Computed values

β-Si3N4 (space group P63/m), started as P63; vdW-DF-cx; structural energy difference relative to the I$\bar{4}$3d form: -59.79 meV/atom